[r2SCAN+rVV10] P21/c Hf₀.₇₅Zr₀.₂₅O₂ with 6.25% of the cations replaced by Ca, charge-balanced by O vacancies at 3.12% site concentration, zero external stress, random alloy modelled by one Hf₂₃Zr₇Ca₂O₆₂ SQS: lattice parameter β of the monoclinic cell = 99.2 deg, V per cation = 34.75 Å^3
[r2SCAN+rVV10] monoclinic (P21/c) HfO2 with Al on 6.25% of the cation sites and W on 3.12% of the cation sites, stress-free, one quasi-random Hf29Al2WO64 cell: lattice parameter β of the monoclinic cell = 99.0 deg, V per cation = 33.91 Å^3
[r2SCAN+rVV10] cation-anion co-doped m-Hf₀.₅Zr₀.₅O₂ (P21/c), Y on 3.12% of cation sites, F on 1.56% of anion sites, zero external stress, random alloy modelled by one Zr₁₆Hf₁₅YO₆₃F SQS: lattice parameter β of the monoclinic cell = 99.1 deg, V per cation = 34.86 Å^3
[r2SCAN+rVV10] monoclinic (P21/c) Hf0.5Zr0.5O2 with Mg on 6.25% of the cation sites and W on 6.25% of the cation sites, stress-free, one quasi-random Hf14Zr14Mg2W2O64 cell: lattice parameter β of the monoclinic cell = 99.2 deg, V per cation = 34.27 Å^3
[r2SCAN+rVV10] monoclinic (P21/c) Hf0.5Zr0.5O2 with Sr on 3.12% of the cation sites and W on 3.12% of the cation sites, stress-free, one quasi-random Hf15Zr15SrWO64 cell: lattice parameter β of the monoclinic cell = 99.0 deg, V per cation = 34.77 Å^3
[r2SCAN+rVV10] monoclinic P21/c ZrO₂ co-doped with La (12.5%) and Mo (6.25%) on the cation sublattice, zero external stress, random alloy modelled by one Zr₂₆La₄Mo₂O₆₄ SQS (remark: the monoclinic phase is strongly distorted): lattice parameter β of the monoclinic cell = 96.5 deg, V per cation = 36.64 Å^3
[r2SCAN+rVV10] monoclinic (P21/c) Hf0.5Zr0.5O2 with Tb on 18.8% of the cation sites and compensating vacancies on 4.69% of the O sites, stress-free, one quasi-random Hf13Zr13Tb6O61 cell: lattice parameter β of the monoclinic cell = 98.4 deg, V per cation = 35.79 Å^3
[r2SCAN+rVV10] monoclinic (P21/c) Hf0.5Zr0.5O2 with Al on 6.25% of the cation sites and F on 3.12% of the anion sites, stress-free, one quasi-random Hf15Zr15Al2O62F2 cell: lattice parameter β of the monoclinic cell = 99.0 deg, V per cation = 34.50 Å^3
[r2SCAN+rVV10] monoclinic (P21/c) HfO2 with Ho on 18.8% of the cation sites and compensating vacancies on 4.69% of the O sites, stress-free, one quasi-random Hf26Ho6O61 cell: lattice parameter β of the monoclinic cell = 98.6 deg, V per cation = 35.27 Å^3
[r2SCAN+rVV10] monoclinic (P21/c) ZrO2 with Ga on 3.12% of the cation sites and V on 3.12% of the cation sites, stress-free, one quasi-random Zr30GaVO64 cell: lattice parameter β of the monoclinic cell = 98.9 deg, V per cation = 34.94 Å^3